Calculated properties

Calculations on the point defect Sn_Hf in o-hafnia [Pca2₁, #29] (1 in 8) with PET-OMat-S (machine-learned potential) yield a substitution energy E_sub of 6.16 eV.

Calculations on the point defect V_La⁰ (14-fold site) in lanthanum tin oxide (La₄Sn₂O) [P2₁/m, #11] (28-atom cell, from the pure elements) with PBEsol yield a formation enthalpy of 2.38 eV.

Calculations on C₃Ca₄Fe₄NP₄ [I4mm, #107] with PET-OMat-S (machine-learned potential) yield a mean atomic volume of 14.2 Å^3/atom.

With MACE-MPA-0 (machine-learned potential), we obtain for MgMnRhPt [F-43m] a mean atomic volume of 14.9 Å^3/atom.